According to r2SCAN+rVV10, an unsupported (010) nanosheet comprising 6 cationic layers of m-ZrO2 (P21/c) (double-sided H2O adsorption, 1 per side per 27 Å² cell) (remark: not checked against measurements; sensitive to the arrangement of H; the k-mesh can miss a band edge) has an electron affinity (from the bulk band edge, face with the higher vacuum level) of 2.96 eV and an electron affinity (from the bulk band edge, face with the lower vacuum level) of 2.69 eV.
At the one-shot HSE06 on r2SCAN+rVV10 orbitals and geometries level, a freestanding (101)-oriented HfO2 thin film 8 cation layers thick, cut from the ferroelectric orthorhombic Pca2_1 phase (bare slab, polar direction along c) (remark: not checked against measurements; it may have no barrier to the lower form; only metastable; the k-mesh can miss a band edge) shows an electron affinity (from the bulk band edge, polarization's positive face) of 0.06 eV and an electron affinity (from the bulk band edge, polarization's negative face) of 2.69 eV.
According to r2SCAN+rVV10, a free-standing (110) film of 8 cation layers cut from tetragonal (P42/nmc) Hf0.5Zr0.5O2 (indexed on a 3.6 × 3.6 × 5.2 Å cell, Hf and Zr in alternate planes, with 2 × (O replaced by 2 F) on each face per 26 Å² cell) (remark: not checked against measurements; it may have no barrier to the lower form; only metastable; the k-mesh can miss a band edge) has an electron affinity (from the bulk band edge, face with the higher vacuum level) of 3.46 eV and an electron affinity (from the bulk band edge, face with the lower vacuum level) of 3.39 eV.
According to one-shot HSE06 on r2SCAN+rVV10 orbitals and geometries, a free-standing (100) film of 8 cation layers cut from anatase (I41/amd) TiO2 (bare) (remark: not checked against measurements; one-shot gaps come out too wide in this compound; the k-mesh can miss a band edge) has an electron affinity (from the bulk band edge, mean of both faces) of 4.04 eV.